Computed values

- Ba$_{3}$MgSe$_{4}$ (Pm$\bar{3}$m, cubic): DFT-PBEsol computed band gap 0.30 eV